Crystal & Symmetry & Case & Theory & Remark & Result \\
\hline
cubic W & Im-3m, no. 229 & randomly distributed substitutional Ga on W sites, N$_{defects}$/N$_{sites}$ = 3.0/100, static ions, directional average & r²SCAN + Kubo-Greenwood on PBEsol geometries & spin-orbit coupling, which is left out, would probably raise it & residual resistivity 27.9 μΩ cm; residual resistivity per defect concentration 9.3 μΩ cm per % of sites \\
near-interface Si dangling bond with three C neighbours in SiO$_2$ on the polar 4H-SiC surfaces & - & 0.8 Å into the 4H-SiC from interface 1, the Si face, (0001), of 4H-SiC against SiO2, total charge -1, reaction: Si-H → bare Si + H in a nearby bond & DFT-r2SCAN & one path at one site in one model; the climb out of an intermediate well exceeds this barrier; more than one step, with one saddle converged; the same calculation in HSE06 missed its lab check & reverse barrier 0.13 eV \\
hydroxylated α-cristobalite SiO$_2$(101) with 4.9 single silanols per nm² & - & reaction O-H* + Ni(dmap)2 → O-Ni(dmap)* + Hdmap (first ligand exchange; dmap = 1-dimethylamino-2-propoxo), surface cell area 1.63 nm² & r²SCAN+rVV10 & this method missed its lab check on barriers; a lower path may exist; a spin crossing wasn't calculated & activation barrier (from the adsorbed state) 0.34 eV; transition-state energy (relative to the separated reactants) -1.46 eV; reverse barrier (from the adsorbed products) 0.21 eV; overall barrier (largest rise from any state to a later one, desorption included) 1.70 eV \\
a-In-Zn-O (cation ratio In:Zn = 2:1) & - & O atom (bonded to 4 In; 3.92 Å from the defect) at an O vacancy holding one H (charge -1; as H on metal; the missing O was bonded to 2 In and 1 Zn; nearest metals In at 1.4 Å, In at 2.0 Å, Zn at 3.1 Å, Zn at 3.2 Å and In at 3.7 Å) & LAK on r²SCAN geometries & such values missed their lab check; a learned potential made the glass; metals trap two of the electrons, and in HSE06 such forms are almost never as stable as charge +1; includes a lasting rearrangement of the glass & quadrupole coupling C_Q of ¹⁷O 1.38 MHz \\
saddle-point configuration for an inward O hop at the Ru(0001) surface & - & O overlayer of areal density 15.7 nm⁻² (9 atoms per cell), most weakly held atom between its optimal sites on the surface and no more than 2.15 Å beneath it, remainder left adsorbed & rev-vdW-DF2 & - & largest displacement of a host atom (in the cell, from all its O atoms together) 0.48 Å; strain energy of the host lattice (in the cell, from all its O atoms together) 3.88 eV \\
non-crystalline In–Ga–Zn oxide with [In]:[Ga]:[Zn] = 2:1:3 & - & O atom (bonded to 2 In and 1 Zn; 3.24 Å from the defect) at an O vacancy holding one H (charge -1; as H on metal; the missing O was bonded to 3 In; nearest metals In at 2.1 Å, In at 2.6 Å, In at 2.6 Å, Ga at 2.6 Å and Ga at 3.1 Å) & DFT-r2SCAN & such values missed their lab check; a learned potential made the glass; the structure isn't a minimum in HSE06; it may ionize in a larger cell; metals trap two of the electrons, and in HSE06 such forms are almost never as stable as charge +1 & quadrupole coupling C_Q of ¹⁷O 4.22 MHz; field-gradient asymmetry η 0.58 \\
gaseous H2SO4 & - & name: sulfuric acid & binary-encounter-Bethe (BEB) theory on G0W0 levels//ωB97X-D3(BJ) & not checked against measurements & electron energy at the peak of the ionization cross section 98 eV \\
monoclinic HfO$_2$ & - & Fe interstitial (Fe$_{\mathrm{i}}$), total magnetic moment 3 μB for q = +3 and 4 μB for q = +2 & DFT-r2SCAN & the spin is unsure; a lower electronic state was found; from an extrapolated curve; such barriers missed their lab check, and real ones can be far lower & classical capture barrier from the configuration-coordinate curves (electron capture at charge +3) 0.74 eV \\
amorphous phase of InGaZnO$_4$ (3 K/ps quench) & - & Zn atom (bonded to 5 O; 3.76 Å from the defect) at an O vacancy with one H 3.4 Å away (charge -1; as H on metal; the missing O was bonded to 2 Ga and 2 Zn; the metals nearest to the vacant site are Zn at 1.3 Å, Zn at 1.6 Å, Ga at 2.3 Å, In at 2.8 Å and Ga at 3.2 Å) & HSE06 on r²SCAN geometries & such values missed their lab check; a learned potential made the glass; it may ionize in a larger cell; metals trap two of the electrons, and in HSE06 such forms are almost never as stable as charge +1 & quadrupole coupling C_Q of ⁶⁷Zn 13.1 MHz \\
non-crystalline In–Ga–Zn oxide with [In]:[Ga]:[Zn] = 3:2:1 & - & O atom (neighbours Ga at 1.85 Å (which has 4 O), Ga at 1.93 Å (5 O), In at 2.17 Å (6 O)), non-defective cell, melt-quench realization 7, spectrum broadened by 1 eV, photon energies calibrated using the experimental ZnO peak & r²SCAN with a full core hole & such values missed their lab check; a learned potential made the glass & onset of the O K-edge absorption (where the cross-section reaches 0.25 Mb) 532.22 eV; centroid of the O K-edge absorption (over 528 to 548 eV) 538.64 eV; peak energy of the O K-edge absorption (1st of 3 peaks) 534.0 eV; peak energy of the O K-edge absorption (2nd of 3 peaks) 537.0 eV; peak energy of the O K-edge absorption (3rd of 3 peaks) 541.4 eV \\
bare β-Ga2O3(010) & - & O atom (bonded to C, and to 2 Ga of the surface) of intact adsorbed HCOOH, coverage 0.73 per nm² & r²SCAN ΔSCF on r²SCAN+rVV10 geometries & its lab check passed, but had no case like this; the surface is metastable, as it has a lower form; at best metastable, as a reacted form is lower; a bond of the surface opens & core-level O 1s binding energy (from the vacuum level of the adsorbate-free surface, calibrated to one measured line) 537.44 eV; core-level O 1s binding-energy shift (relative to the substrate's own line) 1.10 eV; initial-state part of the O 1s shift (relative to the substrate's own line) 0.72 eV; final-state (screening) part of the O 1s shift (relative to the substrate's own line) 0.38 eV \\
vertical heterostructure of one HfSe$_2$ monolayer on one polar α-In$_2$Se$_3$-type In$_2$Te$_3$ monolayer & - & √3×√3 polar layer rotated 30° and strained to the 2×2 HfSe$_2$ lattice, with its polarization and tetrahedrally coordinated side toward the overlayer & rev-vdW-DF2 with spin-orbit coupling & not checked against measurements; rough, as the gap is nearly or fully closed; a negative gap means that bands overlap & calculated band gap -0.04 eV \\
Si$_3$H$_8$* scission to SiH$_3$SiH$_2$SiH$_2$* + H* on Si-terminated IrSi (011) (axis convention b < a < c) precovered by 5.1 F nm⁻² & - & 1.57 nm² surface supercell & harmonic transition-state theory on RPBE//rev-vdW-DF2 & an adsorbed state may be short-lived; it may split as it lands; the reactant is unbound in this method, so this means little & log10 of the forward rate constant in s⁻¹ (200 °C) 10.7; log10 of the forward rate constant in s⁻¹ (300 °C) 11.1; log10 of the forward rate constant in s⁻¹ (400 °C) 11.3 \\
Ni on the Al site at the coincidence interface between Al$_3$Sc(111) and O-terminated α-quartz SiO$_2$(0001) & - & solute on the most open Al site, one per 0.87 nm², 3:4 cell match, 30° rotation, SiO$_2$ strain 1.7% and 1.7% & DFT-r2SCAN & not checked against measurements; an idealized interface, with no sites tried inside the SiO2; the partner has distorted; a lower structure may exist & segregation energy from a substitutional site in bulk Al3Sc (negative if bound) 0.54 eV \\
TS-4 in the aqueous H$_3$PO$_4$ etching of ZrO$_2$, modelled as Zr-O bond cleavage in the Zr(OH)$_3$-OZr(OH)$_3$ cluster & - & 2 further explicit waters, etchant at 1 mol/L, a path on which the metal first binds the new group; at this point: Zr-O breaks & ωB97M-V/SMD//B3LYP-D4 & - & Zr-O Wiberg bond order (bond to the leaving group) 0.05; intrinsic atomic orbital charge on the central Zr 1.77 e; intrinsic atomic orbital charge on the leaving O -0.80 e \\
a-In-Zn-O (cation ratio In:Zn = 1:2) & - & Zn atom (neighbours O at 1.95, 2.03, 2.03 and 2.09 Å; nearest metal Zn at 2.86 Å; 3.27 Å from the defect) at an O vacancy (charge +2; the missing O was bonded to 1 In and 3 Zn; nearest metals Zn at 1.6 Å, Zn at 2.2 Å, Zn at 2.2 Å, In at 3.2 Å and In at 3.3 Å) & HSE06 on r²SCAN geometries & such values missed their lab check; a learned potential made the glass; includes a lasting rearrangement of the glass & quadrupole coupling C_Q of ⁶⁷Zn -12.1 MHz; field-gradient asymmetry η 0.78 \\
InP(110) (clean surface) & - & surface P atom (bonded to H and 3 In; 0.4 Å below the adsorbate-free surface's top heavy atom) beside the adsorbed product of the step NH3 → NH2* + H* (NH3 dissociates at a bond to H), surface coverage 0.68 nm⁻² & r²SCAN ΔSCF on r²SCAN+rVV10 geometries & its lab check passed, but had no case like this; the product may have lower forms & core-level P 2p3/2 binding energy (from the vacuum level of the adsorbate-free surface, calibrated to one measured line) 134.02 eV; core-level P 2p3/2 binding-energy shift (relative to the substrate's own line) 0.70 eV; initial-state part of the P 2p3/2 shift (relative to the substrate's own line) 0.23 eV; final-state (screening) part of the P 2p3/2 shift (relative to the substrate's own line) 0.47 eV \\
a-Ga-Zn-O (cation ratio Ga:Zn = 1:2) & - & O atom (bonded to 1 Ga and 3 Zn; 3.32 Å from the defect) at an O vacancy holding one H (charge -1; as H on metal; the missing O was bonded to 1 Ga and 3 Zn; nearest metals Ga at 1.7 Å, Zn at 1.9 Å, Zn at 2.1 Å, Zn at 2.3 Å and Ga at 3.5 Å) & DFT-r2SCAN & not checked against measurements; a learned potential made the glass; metals trap two of the electrons, and in HSE06 such forms are almost never as stable as charge +1; without the cell's charged background, about 0.2 eV higher per unit of positive charge; with the core hole its sign may differ & initial-state O 1s binding-energy shift (relative to its element's mean in the defect-free film) 0.40 eV; initial-state O 1s binding-energy shift (relative to the same atom without the defect) -0.04 eV \\
amorphous In$_2$O$_3$ & - & O atom (bonded to 4 In; 2.49 Å from the defect) at two interstitial H from a split H2 (charge 0; as one H on metal and a hydroxyl; the metals nearest to either H are In at 1.9 Å, In at 2.1 Å, In at 2.6 Å, In at 2.6 Å and In at 3.1 Å) & DFT-r2SCAN & such values missed their lab check; a learned potential made the glass; includes a lasting rearrangement of the glass & quadrupole coupling C_Q of ¹⁷O -0.86 MHz; field-gradient asymmetry η 0.67 \\
wurtzite AlN & P63mc & Zn on Al's site next to Zr on Al's site, in its lowest form at each charge & DD-r²SCAN & not checked against measurements & lowest principal value of the elastic dipole (positive if it expands the crystal) (charge -1, Fermi level at the valence band top) 5.4 eV; middle principal value of the elastic dipole (positive if it expands the crystal) (charge -1, Fermi level at the valence band top) 25.4 eV; highest principal value of the elastic dipole (positive if it expands the crystal) (charge -1, Fermi level at the valence band top) 27.3 eV \\
bond-breaking step HCOOH* → HCO* + OH* on Mo(321) with a pre-adsorbed (Cp) layer of 2.4 nm⁻² & - & 1.67 nm² surface supercell & harmonic transition-state theory on r²SCAN+rVV10//rev-vdW-DF2 & the same calculation in rev-vdW-DF2 missed its lab check on clean surfaces' barriers; the layer rearranges into a lower form than its reference; the layer has a lower arrangement that the search missed & log10 of the backward rate constant in s⁻¹ (300 °C, per site at unit coverages) -4.2 \\
sphalerite-type GaN with Nd occupying 25% of the cation sublattice & - & fully relaxed, single Ga$_{36}$Nd$_{12}$N$_{48}$ SQS & HSE06 on r²SCAN+rVV10 geometries & not checked against measurements & energy relative to the wurtzite phase 80.6 meV per formula unit \\
a shorted capacitor of polar (Pca21) ZrO2 (001) between Ti-ended TiN(111) electrodes & - & 8 cation planes thick, rock-salt TiN strained to fit the film, abrupt single-domain model, polarization counted from cubic fluorite, with 1/2 F added for each outermost cation at its top interface, polarized toward the top interface & PBEsol on r²SCAN+rVV10 geometries & not checked against measurements; a band edge is near the Fermi level in r2SCAN+rVV10, so carriers may spill into the film in the reference capacitor; electrons in the film probably pin an interface's barrier in the reference capacitor & shift of the top interface's electron barrier from the stoichiometric interface's 0.45 eV \\
Pd-for-Nb substitution in amorphous NbN & - & unweighted average over sites & RPBE on r²SCAN geometries & not checked against measurements; a learned potential made the glass; sites were chosen for an easy hop of the host's atom & binding energy to a neighbouring Nb vacancy (positive if they attract) -0.27 eV \\
otherwise H-saturated Si(110) & - & reaction SiH3Cl(g) → SiH3* + Cl* (dissociative adsorption) at two top atoms that face each other across a trough (bare Si and bare Si), surface cell area 1.25 nm² & RPBE//r²SCAN+rVV10 & not checked against measurements & adsorption energy before reaction (negative if bound) 0.15 eV; reaction energy (from the separated reactants to the product) -1.64 eV \\
gaseous SiH2(OMe) & - & name: dihydrido(methoxo)silicon & binary-encounter-Bethe (BEB) theory on G0W0 levels//ωB97X-D3(BJ) & this method missed its lab check & peak total electron-impact ionization cross section 8.82 Å² \\
beta-Si$_3$N$_4$ (0001) (clean surface) & - & surface Si atom (bonded to 3 N, and to F of the adsorbate; 0.4 Å below the adsorbate-free surface's top heavy atom) beside intact adsorbed hexafluorobutadiene, surface coverage 0.67 nm⁻² & r²SCAN ΔSCF on r²SCAN+rVV10 geometries & its lab check passed, but had no case like this; the surface is metastable, as it has a lower form; at best metastable, as a reacted form is lower & core-level Si 2p3/2 binding energy (from the vacuum level of the adsorbate-free surface, calibrated to one measured line) 108.91 eV; core-level Si 2p3/2 binding-energy shift (relative to the substrate's own line) 2.10 eV; initial-state part of the Si 2p3/2 shift (relative to the substrate's own line) 2.04 eV; final-state (screening) part of the Si 2p3/2 shift (relative to the substrate's own line) 0.06 eV \\
a-In-Ga-O (cation ratio In:Ga = 1:1) & - & O atom (bonded to 1 In and 2 Ga; 3.18 Å from the defect) at an O vacancy (charge +2; the missing O was bonded to 1 In and 2 Ga; nearest metals Ga at 1.8 Å, Ga at 2.3 Å, In at 2.5 Å, In at 3.1 Å and In at 3.4 Å) & DFT-r2SCAN & such values missed their lab check; a learned potential made the glass & quadrupole coupling C_Q of ¹⁷O -4.61 MHz; field-gradient asymmetry η 0.85 \\
gas-phase oxidative-addition pathway from IrH(CO)$_3$ + CH$_3$CH$_2$I to IrH(C$_2$H$_5$)I(CO)$_3$ & - & - & transition-state theory with Eckart tunneling on ωB97M-V//ωB97X-D3(BJ) & this method missed its lab check on rates; may be far slower at low pressure; backside and radical paths weren't searched & log10 of the rate constant in cm³ molecule⁻¹ s⁻¹ (100 °C, high-pressure limit) -31.0; log10 of the rate constant in cm³ molecule⁻¹ s⁻¹ (200 °C, high-pressure limit) -27.7; log10 of the rate constant in cm³ molecule⁻¹ s⁻¹ (300 °C, high-pressure limit) -25.6; log10 of the rate constant in cm³ molecule⁻¹ s⁻¹ (400 °C, high-pressure limit) -24.0 \\
bare Ta(110) surface & - & reaction Cl* + SiMe3* → SiMe3Cl (ligand's removal by a reducing agent's fragment; following SiMe3Cl → SiMe3* + Cl*; the grafted Si is bonded to three Ta of the surface), surface cell area 1.23 nm² & rev-vdW-DF2//r²SCAN+rVV10 & not checked against measurements & reaction energy (to the separated products) 2.49 eV \\
added hydrogen atom in amorphous W$_4$N & - & before zero-point correction, for one supercell, atom in its lowest-energy position 1.87 Å, 1.87 Å and 1.94 Å from three nearby W atoms & DFT-r2SCAN & not checked against measurements; a learned potential made the glass & solution energy at the most stable site (per atom, from H2 gas) -0.25 eV \\
a-Ga-Zn-O (cation ratio Ga:Zn = 1:1) & - & Zn atom (neighbours O at 1.91, 1.94, 1.98 and 2.14 Å; nearest metal Ga at 2.76 Å; 2.2 Å from the defect) at interstitial H (charge +1; as a hydroxyl; nearest metals Zn at 2.2 Å, Zn at 2.5 Å, Ga at 2.7 Å, Zn at 2.7 Å and Ga at 2.8 Å) & r²SCAN ΔSCF & not checked against measurements; a learned potential made the glass; includes a lasting rearrangement of the glass; without the cell's charged background, about 0.2 eV higher per unit of positive charge & core-level Zn 2p binding-energy shift (relative to its element's mean in the defect-free film) 0.25 eV \\